At the r²SCAN level, triclinic InGeTaS<sub>5</sub>(102) (P-1, triclinic) (outermost layer GeS<sub>2</sub>, subsurface S, from the bulk band edges) shows an E<sub>vac</sub> − E<sub>VBM</sub> of 6.05 eV.
At the r²SCAN level, an isolated Ni impurity in Fe2P-type palladium silicide (remark: it replaces Pd; with a chemical potential of -1.02 eV for the replaced atom) shows an enthalpy of solution from the pure element of -0.71 eV.
At the r²SCAN level, orthorhombic K<sub>2</sub>LiAlP<sub>2</sub>(010) (Ibam, orthorhombic) (outermost layer K, subsurface P) (remark: The ionisation energy lies outside the usual range, so it may be wrong) shows a K surface-atom displacement along the outward normal, referenced to the slab center of 0.00 Å.
At the r2SCAN+rVV10 with HSE06 band edges level, a Cl substitutional on S in orpiment (arsenic trisulfide) (4e site (0.06, 0.71, 0.12)) shows an E(1+/0) - E<sub>VBM</sub> of 1.44 eV, a donor ionization energy (1+/0) of 1.28 eV, an acceptor ionization energy (0/1-) of 2.16 eV and an E<sub>CBM</sub> - E(0/1-) of 0.56 eV.
At the r2SCAN+rVV10 level, monoclinic Tb<sub>16</sub>B<sub>4</sub>Br<sub>23</sub>(110) (C2/m, monoclinic) (outermost layer 4 Br (out of 9 Br), subsurface 5 Tb and, on the other side, outermost layer 5 Br (out of 9 Br), subsurface 5 Tb) shows an average surface energy of 0.41 J/m^2 and a mean tensile surface stress averaged over in-plane directions of 0.1 N/m.
According to r2SCAN with HSE06 band edges, a N substitutional on O in β-calcium tetraborate (4b position, fractional coordinates 0.23, 0.86, 0.66, optimal growth conditions for forming the defect) (remark: further charges may be stable) has an E<sub>form</sub> at the VBM (q = 0) of 2.23 eV and an E<sub>form</sub> at the VBM (q = -1) of 4.73 eV.
According to r2SCAN with HSE06 band edges, a missing O atom in monoclinic Zr(PO<sub>4</sub>)F (C2/c, monoclinic) (8f site at (0.16, 0.01, 0.41)) has a number of unpaired electrons in the +2 charge state of 0.00, a number of unpaired electrons in the 0 charge state of 0.00 and a number of unpaired electrons in the -1 charge state of 1.
At the r²SCAN level, a missing Si atom paired with a B substitutional on Ge in zinc-blende SiGe (ordered alloy structure) (remark: at or just beyond a band edge in HSE06) shows an E(2-/3-) - E<sub>VBM</sub> of 0.91 eV.
At the PBE0 level, Nb on Hf's site next to S on O's site in monoclinic HfO2 (P21/c) (remark: some electrons of Nb_Hf–S_O(-2) may be the host's own; a level of Nb_Hf–S_O may be missing) shows an E(1-/2-) - E<sub>VBM</sub> of 5.94 eV.
According to HSE, Mg hopping between interstitial positions in rutile tin dioxide (P4<sub>2</sub>/mnm, tetragonal) (charge state +2) has an energy barrier for migration along [0 0 1] of 0.28 eV.
At the r²SCAN level, trigonal GeSiO<sub>4</sub>(01-11) (P3<sub>1</sub>21, trigonal) (outermost layer half a layer of GeO<sub>2</sub>, subsurface GeO<sub>2</sub> and Si) shows a specific surface energy of 1.28 J/m^2.
According to r2SCAN+U, monoclinic BaMnB<sub>2</sub>O<sub>5</sub>(11-1) (P2<sub>1</sub>/c, monoclinic) (outermost layer half a layer of Ba, subsurface O) has a Ba surface-atom displacement along the outward normal, referenced to the slab center of -0.28 Å.
According to r²SCAN, rhombohedral Hf<sub>3</sub>TaC<sub>4</sub>(0001) (R-3m, rhombohedral) (outermost layer C, subsurface Ta) has a WF of 7.03 eV.
According to r2SCAN with HSE06 band edges, a Cl substitutional on O in orthorhombic Sn<sub>3</sub>GeO<sub>8</sub> (Immm, orthorhombic) (4h site at (0, 0.2, 0.5)) has an E(1+/0) - E<sub>VBM</sub> of 2.85 eV and a donor ionization energy (1+/0) of 0.02 eV.
According to r2SCAN+U, a chemically disordered alloy of CaMn<sub>x</sub>Ti<sub>1−x</sub>O<sub>3</sub> (x = 0.5) (Pnma, orthorhombic) has a mean separation between nearest-neighbor manganese and oxygen atoms of 1.91 Å and a mean separation between nearest-neighbor titanium and oxygen atoms of 1.95 Å.
At the r2SCAN with HSE06 band edges level, interstitial H in YCuOSe (P4/nmm) shows a ZPL (e⁻ capture at q = 0) of 1.25 eV, an E<sub>rel</sub> (e⁻ capture at q = 0) of 0.38 eV, an average vibrational quantum for electron capture by a centre of charge 0 of 95 meV, a configuration-coordinate crossing-point barrier for electron capture by the 0 charge state of 0.50 eV, a peak emission energy E<sub>em</sub> for electron capture at charge 0 (if radiative) of 0.87 eV and a photoluminescence linewidth at 300 K for recombination of a conduction-band electron with the defect in charge state 0 of 0.46 eV.